Computed values

Compound & System & Functional & Remark & IR band intensity per simulation cell (electric field along the surface normal) [km/mol] \\
\hline
otherwise H-terminated Si(110) & band of the antisymmetric stretch of H bonded to B and Ge (one mode per cell) at the reacting site after the step B2H6(g) → BH3* + BH3(g) (at two bonded surface atoms (bare Ge and bare Ge)), 1.3 nm² cell & r2SCAN+rVV10 & not checked against measurements; the product may have lower forms & 22 \\